DFT results

| Crystal | Symmetry | Case | Theory | Result |
|---|---|---|---|---|
| cubic double perovskite lead scandium tantalum oxide | - | - | DFT (r2SCAN) | formation energy from the elements -2.6 eV per atom |
| TaGa₂(511) surface | Cmmm | - | DFT (r2SCAN) | surface energy per unit area 1.2 J/m² |
| Cs₂PtAs₂ | Cmcm | - | hybrid DFT (HSE06) | formation energy from the elements -0.6 eV per atom |
| Ba₇Zn₈Hf(CO₃)₈F₁₆ | P1 | - | DFT (r2SCAN) | volumetric mass density 4.88 g/cm^3; energy above the convex hull of competing phases 106 meV/atom; cohesive energy per atom 5.23 eV per atom |
| La₂Si₃O₉ | P6₃/m | - | PBE0 | net magnetization 0.0 μB/atom |
| Ti₇Ta₈WC₁₆ | P1̄ | - | DFT (r2SCAN) | shear modulus 224 GPa; Young's modulus (Y) 540 GPa |
| scandium digermanate | P1̄ | - | DFT (r2SCAN) | volumetric mass density 4.55 g/cm^3; energy above the convex hull of competing phases 55 meV/atom; cohesive energy per atom 5.96 eV per atom |
| ZrTi₅N₄ | C2/m | Cᵢ defect | revTPSS | interstitial carbon binding energy 2.20 eV; lattice volume expansion due to a single carbon interstitial 2.6 Å3; net cell magnetic moment change ΔM for one added C atom 0.00 Bohr magnetons |